With SevenNet-l3i5 (machine-learned potential), we obtain for Sn3CuAg2 (R-3c) a C11 of 71.90 GPa, a C12 of 74.06 GPa, a C13 of 52.76 GPa, a C33 of 106.0 GPa and a C44 of 23.04 GPa.
With WC, we obtain for Co2InGe (Fm-3m, cubic) a net spin moment of 0.3 μB/atom.
With rev-vdW-DF2, we obtain for Bi2Se (P-3m1, trigonal) (+2.25% [11-20]/[1-100] shear strain) a calculated Eg of 0.0 eV.
With DFT (r2SCAN), we obtain for EuAg2Si2 (I4/mmm, tetragonal) a net spin moment of 1.4 μB/atom.